Computed values

## NbHfGe2 [R-3m, No. 166]
PET-MAD-S 1.6 (machine-learned potential) results
elastic constant C44: 116.5 GPa
Poisson's ratio (Hill average): 0.326
longitudinal speed of sound in a polycrystal: 4.787 km/s
transverse speed of sound in a polycrystal: 2.430 km/s
elastic Debye temperature: 305.5 K